Computed values

Q: What does r²SCAN+rVV10 give for a shorted capacitor of wurtzite Al0.67Sc0.33N (0001) between Al(111) electrodes (8 cation planes thick, ordered alloy with zigzag chains of the rarer cation, fcc Al strained to fit the film, abrupt single-domain model, with 1 N removed and 1 O added for each outermost cation at its top interface) (remark: not checked against measurements; an electrode reconstructed; carriers spilled into the film in r2SCAN+rVV10, so barriers and fields reflect a pinned band edge, not the interface)?
A: The Δ[(φn,top + φn,bottom)/2] between polarization states (up − down) is -0.77 eV and the V_top for equally stable P↑ and P↓ states (first order) is -0.19 V.

Task: estimate the TASK on r²SCAN+rVV10 geometries result for the Mo/o-Hf₀.₅Zr₀.₅O₂/Mo stack in short circuit ((001)-oriented Pca2_1 film, (110)-oriented metal) (8 cation planes thick, ordered alloy, bcc Mo strained to fit the film, abrupt single-domain model, polarization counted from cubic fluorite, with 1/2 O added and 1/2 H added for each outermost cation at its top interface) (remark: not checked against measurements).
Answer: Δ[(φn,top + φn,bottom)/2] between polarization states (up − down) -0.10 eV

Task: estimate the LDA on r²SCAN+rVV10 geometries result for the Ru/o-Hf₀.₅Zr₀.₅O₂/Ru stack in short circuit ((111)-oriented Pca2_1 film, (0001)-oriented metal) (6 cation planes thick, ordered alloy, hcp Ru strained to fit the film, abrupt single-domain model, polarization counted from cubic fluorite, with 1 O removed for each outermost cation at its top interface) (remark: not checked against measurements).
Answer: Δ[(φn,top + φn,bottom)/2] between polarization states (up − down) -0.16 eV and up-polarity energy with respect to down polarity 0.25 J/m²

Q: What does PBEsol on r²SCAN+rVV10 geometries give for a (001)-oriented SrRuO₃/P4mm-BaTiO₃/SrRuO₃ heterostructure with RuO₂-terminated electrodes under short-circuit boundary conditions (17 cation planes thick, ending in BaO, cubic perovskite SrRuO3 strained to fit the film, abrupt single-domain model, with Ca in place of all the outermost cations at its top interface) (remark: not checked against measurements; sensitive to spin; a band edge may be pinned at the Fermi level; a band edge is near the Fermi level in r2SCAN+rVV10, so carriers may spill into the film)?
A: The Δ[(φn,top + φn,bottom)/2] between polarization states (up − down) is 0.05 eV.

Q: What does LDA on r²SCAN+rVV10 geometries give for a shorted PbTiO₃-based FeCAP (P4mm phase, (001) orientation) with Pt(001) electrodes (17 cation planes thick, ending in TiO2, fcc Pt strained to fit the film, abrupt single-domain model, with Zr in place of all the outermost cations at its top interface) (remark: not checked against measurements; a band edge is near the Fermi level in r2SCAN+rVV10, so carriers may spill into the film)?
A: The Δ[(φn,top + φn,bottom)/2] between polarization states (up − down) is 0.81 eV.

Q: What does TASK on r²SCAN+rVV10 geometries give for the short-circuited TiN(111)/Pca2_1-Hf₀.₅Zr₀.₅O₂(001)/TiN(111) heterostructure with each electrode terminated by its Ti plane (8 cation planes thick, ordered alloy, rock-salt TiN strained to fit the film, abrupt single-domain model, polarization counted from cubic fluorite, with 1 O removed for each outermost cation at its top interface) (remark: not checked against measurements; a band edge is near the Fermi level in r2SCAN+rVV10, so carriers may spill into the film)?
A: The Δ[(φn,top + φn,bottom)/2] between polarization states (up − down) is -0.48 eV.

Task: estimate the RPBE on r²SCAN+rVV10 geometries result for the W/o-Hf₀.₅Zr₀.₅O₂/W stack in short circuit ((001)-oriented Pca2_1 film, (110)-oriented metal) (8 cation planes thick, ordered alloy, bcc W strained to fit the film, abrupt single-domain model, polarization counted from cubic fluorite, with Y in place of all the outermost cations and 1/2 O removed for each outermost cation at its top interface) (remark: not checked against measurements).
Answer: Δ[(φn,top + φn,bottom)/2] between polarization states (up − down) -0.97 eV and up-polarity energy with respect to down polarity -0.12 J/m²

Q: What does LDA on r²SCAN+rVV10 geometries give for a short-circuited Pt(111)/wurtzite Al₀.₆₇Sc₀.₃₃N(0001)/Pt(111) capacitor (8 cation planes thick, ordered alloy with zigzag chains of the rarer cation, fcc Pt strained to fit the film, abrupt single-domain model, with Al in place of all the outermost cations at its top interface) (remark: not checked against measurements)?
A: The Δ[(φn,top + φn,bottom)/2] between polarization states (up − down) is -0.23 eV and the up-polarity energy with respect to down polarity is 0.13 J/m².